First-principles data

With r²SCAN, we obtain for the titanium manganese silicide Ti₂MnSi₂ [P4/mbm] a colour CIELAB (L*) of 75, a colour CIELAB (a*) of 2, a colour CIELAB (b*) of 0.00 and a colour CIELAB (C*) of 2.